PtSi2 (No. 58) | the Boltzmann equation for a metal (on r2SCAN's electron-phonon coupling, with PBEsol's spin-orbit correction) | electronic mean free path ℓ at T = 300 K: 7.7 nm | intrinsic (phonon-limited) resistivity ρ at 300 K: 29.40 micro-ohm cm | line resistivity at 8 nm linewidth and 300 K (square cross-section, r2SCAN with any spin-orbit coupling correction): 29.1 micro-ohm cm | τ_Drude (300 K, r2SCAN, SOC-corrected where applicable): 11.6 fs | resistivity anisotropy ρ_max/ρ_min (r2SCAN, with any spin-orbit correction): 2.90 | ρph(300 K) along the best-conducting direction (r2SCAN, SOC-corrected where applicable): 18.01 micro-ohm cm
YRhAl (No. 62) | phonons alone in PBEsol, at 300 K | electronic mean free path ℓ at T = 300 K: 4.4 nm
Dy4Bi3Te (No. 139) | phonons alone in r2SCAN, at 300 K | electronic mean free path ℓ at T = 300 K: 12.6 nm
Sc3Se4 (No. 65) | phonons alone in PBEsol, at 300 K | electronic mean free path ℓ at T = 300 K: 9.9 nm